Computed values

According to r²SCAN, PbHg2Te3 (No. 164) has a unit-cell parameter a of 4.414 Å, a cell length c of 10.76 Å, a ρ of 9.070 g/cm3, a mean NN distance of 3.093 Å, a minimum first-shell distance around Te of 3.056 Å and a maximum first-shell bond length around tellurium of 3.201 Å.